Na₂TlPS₄ (I-42m) by DFT-PBEsol (remark: doubtful) => direction-averaged hole mass mh (harmonic mean) 0.734 m_0
RbY₂InS₄ (P-6m2) by DFT-PBEsol => direction-averaged hole mass mh (harmonic mean) 0.841 m_0, shear modulus (VRH average) 27.06 GPa, E_Hill 68.21 GPa, c11 83.54 GPa, c12 28.95 GPa
MgAgVO₄ (I-4) by DFT-PBEsol => direction-averaged hole mass mh (harmonic mean) 1.934 m_0, shear modulus (VRH average) 17.15 GPa, E_Hill 46.53 GPa, c11 78.88 GPa, c12 53.79 GPa
VPtO₄ (I4₁md) by DFT-r2SCAN (remark: not the ground state; doubtful) => direction-averaged hole mass mh (harmonic mean) 1.321 m_0
Zn₂SiO₄ (zinc silicate) (Cmmm) by DFT-PBEsol (remark: doubtful) => direction-averaged hole mass mh (harmonic mean) 1.654 m_0
CsPdBr3 (C2/m) by DFT-PBEsol => direction-averaged hole mass mh (harmonic mean) 1.978 m_0, shear modulus (VRH average) 3.55 GPa, E_Hill 9.39 GPa, Poisson's ratio (Hill) 0.322, polycrystalline P-wave velocity 1.746 km/s
GaAl₄As₂N₃ (C2) by DFT-PBEsol => direction-averaged hole mass mh (harmonic mean) 1.010 m_0
KYPo₂ (P6₃/mmc) by DFT-PBEsol => direction-averaged hole mass mh (harmonic mean) 0.287 m_0, shear modulus (VRH average) 15.46 GPa, E_Hill 38.84 GPa, c11 47.89 GPa, c12 17.72 GPa
CSi₉ (I-4) by DFT (LDA) => direction-averaged hole mass mh (harmonic mean) 0.361 m_0
BaSrScSbO₆ (F-43m) by vdW-DF3-opt1 => direction-averaged hole mass mh (harmonic mean) 1.143 m_0, shear modulus (VRH average) 98.88 GPa, E_Hill 244.0 GPa, highest phonon frequency at q = 0 for the cell used in the calculation 768.8 cm-1, Poisson's ratio (Hill) 0.234, polycrystalline P-wave velocity 6.885 km/s
MgPdO₃ (P6₃22) by SCAN+rVV10 => direction-averaged hole mass mh (harmonic mean) 2.894 m_0
LaGe₂TaO₈ (I-4m2) by mTASK (remark: doubtful) => direction-averaged hole mass mh (harmonic mean) 0.803 m_0
BeZnS₂ (Pmc2₁) by optB88-vdW => direction-averaged hole mass mh (harmonic mean) 0.593 m_0
TiSiC₂ (P-4m2) by DFT (LDA) => direction-averaged hole mass mh (harmonic mean) 1.155 m_0, shear modulus (VRH average) 58.23 GPa, E_Hill 159.2 GPa, c11 373.9 GPa, c12 73.18 GPa
Ga₂SiS (I-42d) by r2SCAN+D4 (remark: doubtful) => direction-averaged hole mass mh (harmonic mean) 0.721 m_0
InAl₆Sb₇ (R3m) by DFT-PBEsol => direction-averaged hole mass mh (harmonic mean) 0.194 m_0, shear modulus (VRH average) 27.61 GPa, E_Hill 70.39 GPa, c11 93.67 GPa, c12 33.71 GPa
Rb₂ZnO₂ (Ibam) by DFT-PBEsol (remark: doubtful) => direction-averaged hole mass mh (harmonic mean) 5.247 m_0
CaSiN₂ (calcium silicon nitride) (I-42d) by DFT (LDA) => direction-averaged hole mass mh (harmonic mean) 1.248 m_0
BaCd2O3 (P-3m1) by LAK (remark: doubtful) => direction-averaged hole mass mh (harmonic mean) 1.140 m_0
BaSrInRh3O8 (R3m) by DFT-r2SCAN (remark: doubtful) => direction-averaged hole mass mh (harmonic mean) 2.686 m_0
Ba2SrTiSn2O9 (P-3m1) by DFT-r2SCAN (remark: doubtful) => direction-averaged hole mass mh (harmonic mean) 1.112 m_0
Li2GaBTe4 (I-4) by DFT-PBEsol => direction-averaged hole mass mh (harmonic mean) 0.327 m_0, shear modulus (VRH average) 14.94 GPa, E_Hill 39.22 GPa, c11 52.81 GPa, c12 20.52 GPa
YInCO (R-3m) by DFT (LDA) => direction-averaged hole mass mh (harmonic mean) 0.260 m_0
AlSbSiS (P3m1) by rev-vdW-DF2 (remark: doubtful) => direction-averaged hole mass mh (harmonic mean) 0.214 m_0
LaHTeS (Pm) by DFT-r2SCAN => direction-averaged hole mass mh (harmonic mean) 0.659 m_0, shear modulus (VRH average) 12.46 GPa, E_Hill 32.92 GPa, highest phonon frequency at q = 0 for the cell used in the calculation 2616 cm-1, Poisson's ratio (Hill) 0.321, polycrystalline P-wave velocity 3.178 km/s
CsBa₂F₅ (I4/mmm) by r2SCAN+rVV10+SOC => direction-averaged hole mass mh (harmonic mean) 3.901 m_0
AuAlS₂ (Pccm) by r2SCAN+rVV10 => direction-averaged hole mass mh (harmonic mean) 0.314 m_0, E − E(R-3m) 61.80 meV atom⁻¹
Na₂PbGeS₄ (I-42m) by DFT-r2SCAN => direction-averaged hole mass mh (harmonic mean) 1.000 m_0, highest phonon frequency at q = 0 for the cell used in the calculation 380.3 cm-1
ScGa₅N₆ (P-4m2) by TASK => direction-averaged hole mass mh (harmonic mean) 0.691 m_0
Ba2Lu2O5 (Ima2) by r2SCAN+D3(BJ)-ATM (remark: doubtful) => direction-averaged hole mass mh (harmonic mean) 0.905 m_0
SrHSI (P6₃mc) by DFT-r2SCAN (remark: doubtful) => direction-averaged hole mass mh (harmonic mean) 1.787 m_0
Y₂S₂Se (Immm) by AM05 (remark: doubtful) => direction-averaged hole mass mh (harmonic mean) 0.672 m_0